Simulation summary

## epsilon-Fe3N
PBEsol+DMFT results
largest lasting magnetic moment of any d shell in the paramagnetic regime: 1.241 μB
maximum instantaneous local moment of a d shell: 2.152 μB
quasiparticle mass enhancement 1/Z: 2.846

## Ni8Pt3Fe in P2/m
PBEsol+DMFT results
largest lasting magnetic moment of any d shell in the paramagnetic regime: 2.642 μB
maximum instantaneous local moment of a d shell: 2.853 μB

## WTiN in P4/nmm
PBEsol+DMFT results
largest lasting magnetic moment of any d shell in the paramagnetic regime: 0.079 μB
maximum instantaneous local moment of a d shell: 1.440 μB
quasiparticle mass enhancement 1/Z: 1.062

## InTi4N2S in P-6m2
PBEsol+DMFT results
largest lasting magnetic moment of any d shell in the paramagnetic regime: 0.121 μB
maximum instantaneous local moment of a d shell: 1.554 μB
quasiparticle mass enhancement 1/Z: 1.199

## Ni2Pt3Co2 in I4mm, uniaxially strained by -1.2% along [110]
PBEsol+DMFT results
largest lasting magnetic moment of any d shell in the paramagnetic regime: 1.431 μB
maximum instantaneous local moment of a d shell: 1.835 μB
quasiparticle mass enhancement 1/Z: 2.861

## NiYS3 in Pnma, (001) biaxial strain, ε = -1%
PBEsol+DMFT results
largest lasting magnetic moment of any d shell in the paramagnetic regime: 0.168 μB
maximum instantaneous local moment of a d shell: 1.094 μB
quasiparticle mass enhancement 1/Z: 1.227

## Mn3O in P6322, cell parameters taken from Mn3N
PBEsol+DMFT results
largest lasting magnetic moment of any d shell in the paramagnetic regime: 1.696 μB
maximum instantaneous local moment of a d shell: 2.598 μB
quasiparticle mass enhancement 1/Z: 3.938

## V3BaO8 in C2/m, (001) biaxial strain, ε = +1%
PBEsol+DMFT results
largest lasting magnetic moment of any d shell in the paramagnetic regime: 0.929 μB
maximum instantaneous local moment of a d shell: 1.529 μB